With r2SCAN on HSE06 geometries, we obtain for the S_O-V_Hf associate in m-hafnium oxide (charge -1, spin 1/2, on the O site with 3 Hf at a mean 2.08 Å, about C1 symmetry) (remark: this charge is never the stable one) a total hafnium spin population of 0.02 electrons, a total oxygen spin population of 0.38 electrons and a total sulfur spin population of 0.60 electrons. With DD-PBE0 on HSE06 geometries, we obtain for the Sc_Hf-Ti_Hf associate in ordered Hf0.5Zr0.5O2 [Pc] (polar orthorhombic phase, Hf and Zr in alternate (001) planes, charge 0, spin 1/2, about C1 symmetry) (remark: a lower, rearranged state exists) a total hafnium spin population of 0.00 electrons, a total oxygen spin population of 1.05 electrons, a total scandium spin population of -0.01 electrons, a total titanium spin population of -0.03 electrons and a total zirconium spin population of -0.01 electrons.